| Crystal | Case | Functional | Remark | Lowest formation energy plus long-range migration barrier (charge +1) [eV] |
|---|---|---|---|---|
| interstitial hydrogen in amorphous indium zinc oxide (In:Zn = 1:1) | 162-atom model no. 7, EF = E_CBM, chemical potential from ½H2 | DD-PBE0 | a learned potential made the glass; the activation energy is too high, to judge by measurements | 0.02 |